Compound; Space group; Case; Method; Remark; Energy of formation [eV]
Rb2O; R-3m; neutral Rb vacancy (site 2 of 2), 24-atom cell, Rb-rich; hybrid DFT (HSE06); doubtful: it includes the strain energy of another functional's geometry; 2.28
TaMoIr2; No. 123; neutral Ta vacancy (V_Ta), 32-atom supercell, referenced to the pure elements; vdW-DF2; -; 3.30
Zr3MoC2N2; No. 1; neutral N vacancy (V_N) (next to 2 Mo and 4 Zr), 32-atom supercell, referenced to the pure elements; PET-MAD-S 1.6 (machine-learned potential); -; 2.30
YbAl2Si2; P-3m1; neutral Al vacancy, 30-atom cell, from the pure elements; PET-OMat-S (machine-learned potential); doubtful: it relaxed to a cell whose proportions differ from the given one's by over 8%; 0.87
Y2Au2In; P4/mbm; neutral Au vacancy, 30-atom cell, from the pure elements; hybrid DFT (HSE06); doubtful: it includes the strain energy of another functional's geometry; 1.75
HfTa5C6; P4/mmm; neutral C vacancy (site 4 of 4), 48-atom cell, from the pure elements; DFT-PBEsol; -; 0.64
Ti6Ir7Al16; No. 225; neutral Ir vacancy (V_Ir) (site 2 of 2), 29-atom supercell, referenced to the pure elements; hybrid DFT (HSE06); doubtful: it includes the strain energy of another functional's geometry; 3.80
In5GaP2Sb4; No. 8; neutral interstitial Cu atom (Cu_i), 24-atom supercell, referenced to the pure elements; SevenNet-0 (machine-learned potential); -; 0.72
W3Mo3Ni2; No. 99; neutral Ni vacancy (V_Ni) (next to 8 Mo and 4 W), 32-atom supercell, referenced to the pure elements; hybrid DFT (HSE06); doubtful: it includes the strain energy of another functional's geometry; 2.97
Cd8Se7Te; No. 6; neutral Te antisite on the Se site (Te_Se) (site 2 of 5), 32-atom supercell, referenced to the pure elements; r2SCAN+SOC; doubtful: it includes the strain energy of another functional's geometry; 0.44
Sn3Ge2Si3; No. 25; neutral Sn antisite on the Ge site (Sn_Ge) (site 1 of 2), 32-atom supercell, referenced to the pure elements; AM05; doubtful: it includes the strain energy of another functional's geometry; 0.11
Sc4SeS3; Pm-3m; neutral Sc vacancy (next to 4 S and 2 Se), 32-atom cell, from the pure elements; OFR2; doubtful: it includes the strain energy of another functional's geometry; 0.55
Ta2Nb5Pd; I4/mmm; neutral Nb-on-Pd antisite, 32-atom cell, from the pure elements; r2SCAN+SOC; -; 0.46
Cd2Hg2SeTe3; No. 25; neutral Te vacancy (V_Te) (site 1 of 2), 32-atom supercell, referenced to the pure elements; r2SCAN+D3(BJ); -; 1.89
MgAg5Zn2; I4/mcm; neutral Zn vacancy, 32-atom cell, from the pure elements; r2SCAN-L; doubtful: it includes the strain energy of another functional's geometry; 0.21
Ca2Rh3As; No. 166; neutral Ca vacancy (V_Ca), 24-atom supercell, referenced to the pure elements; rev-vdW-DF2; doubtful: it includes the strain energy of another functional's geometry; 2.43
K2HN3C3O3; No. 63; neutral native H interstitial (H_i), 24-atom supercell, referenced to the pure elements; DFT-PBEsol; -; 1.77
BeLa3CrS7; No. 173; neutral La vacancy (V_La), 24-atom supercell, referenced to the pure elements; GAM; not the ground state; 8.29
Sr2SnGe2; No. 127; neutral Sn vacancy (V_Sn), 30-atom supercell, referenced to the pure elements; DFT-PBEsol; doubtful: the cell's symmetry or starting geometry may have kept it from a lower structure; 1.61
BaGeP2; No. 122; neutral Ge vacancy (V_Ge), 32-atom supercell, referenced to the pure elements; DFT (r2SCAN); -; 3.39
Co6BGe2; No. 189; neutral Co antisite on the Ge site (Co_Ge), 27-atom supercell, referenced to the pure elements; DFT (r2SCAN); -; 0.12
La2Ru2GeSi; No. 99; neutral Ge antisite on the Si site (Ge_Si), 24-atom supercell, referenced to the pure elements; optB88-vdW; doubtful: it includes the strain energy of another functional's geometry; 0.33
Ga4AlAsSb4; No. 8; neutral Ga vacancy (V_Ga) (site 2 of 4), 30-atom supercell, referenced to the pure elements; DFT-PBEsol; -; 2.27
Ca2Cu3ZnGe4; No. 115; neutral Ca antisite on the Cu site (Ca_Cu) (4-fold site), 30-atom supercell, referenced to the pure elements; DFT-PBEsol; -; 0.86